First-principles data

a-SiO₂ (4.1 OH/nm²), reaction O-H* + SiCl4 → O-SiCl3* + HCl, A = 1.45 nm², P = 10 Pa / transition-state theory on HSE06-D3(BJ)//r²SCAN+rVV10 (remark: r2SCAN+rVV10 missed its lab check on sticking probabilities; one patch of a glass that a learned potential made; the adsorbed and transition states count from slightly different forms of the surface; the slab has a lower form) / Arrhenius activation energy of the surface reaction starting from the adsorbed state at 250 °C: 1.20 eV / log10 of the rate constant from the adsorbed state in s⁻¹ at 250 °C: -0.4
amorphous Si₃N₄ surface with 4.3 NH₂ nm⁻² and 4.3 NH nm⁻², reaction N-H* + MoO2Cl2 → N-MoO2Cl* + HCl at a full inhibitor layer of pinacolborane (bound by HBpin + H* → BC6H12O2* + H2; 1.7 per nm²), A = 1.16 nm², P = 10 Pa / transition-state theory on HSE06-D3(BJ)//r²SCAN+rVV10 (remark: not checked against measurements; an unconfirmed saddle; its edge-sharing tetrahedra may be unusually reactive; one patch of a glass that a learned potential made; the slab has a lower form; with estimated vibrations) / Arrhenius activation energy of the surface reaction starting from the adsorbed state at 400 °C: 1.40 eV / log10 of the rate constant from the adsorbed state in s⁻¹ at 400 °C: 2.7 / lg of the reactive collision probability at the surface at 400 °C: -7.7
bare Ru(0001), reaction SiMe3(OMe) → C4H11OSi* + H* (by C-H scission; SiMe3(OMe) = methoxytrimethylsilane), 1.01 nm² cell, gas at 10 Pa / transition-state theory on rev-vdW-DF2//r²SCAN+rVV10 (remark: this method missed its lab check on sticking probabilities) / Arrhenius activation energy of the surface reaction starting from the adsorbed state at 250 °C: 0.29 eV / log10 of the rate constant from the adsorbed state in s⁻¹ at 250 °C: 9.7 / log10 of the reverse rate constant in s⁻¹ at 250 °C: 2.1 / lg of the reactive collision probability at the surface at 250 °C: -1.6